Simulation summary

1. Hf3Co8Pd in R3m: r2SCAN Js 0.76 T, spin polarisation P(EF) -48 %
2. C15H18N2O4 in P-1: r²SCAN+rVV10 mean atomic volume 8.8 Å^3/atom
3. CaLaY2S4 in P2/m: r2SCAN visible light transmittance of a 10 nm film 79 %, width of the hyperbolic region 0.00 eV, avg. Im ε_inter for λ from 800 to 2500 nm 12
4. Mg2Cu2Au3 in Cmmm: r2SCAN Cu 3d contribution to N(EF) in states per eV per Cu atom 0.086, Au 5d contribution to N(EF) in states per eV per Au atom 0.065